Computed values

According to DFT-HSE06, La2Pt2O7 (Fd-3m, No. 227) has a computed band gap Eg of 2.54 eV.

At the PBEsol, on the structure from r²SCAN0, of the electrons alone, at long wavelengths level, Y3Au3Sb4 (I-43d) shows a refractive index n (PBEsol) of 5.097 and a birefringence at the GGA-PBEsol level of 0.000.

According to DFT-r2SCAN, SrSmAl3O7 (Cmm2, No. 35) has a r²SCAN fraction of the positive part of CTE(300 K) compensated by modes with γi < 0 of 0.00 %, a mean linear thermal expansion coefficient at 300 K within the full quasi-harmonic approximation (r2SCAN) of 7.1 ppm/K and a mean linear CTE (300–1000 K) mismatch with 5 × 10⁻⁶/K (r2SCAN) of 3.24 ppm/K.

At the DFT-r2SCAN level, RuAl3 (P4_2/mnm, No. 136) shows a formation energy of -0.52 eV/atom.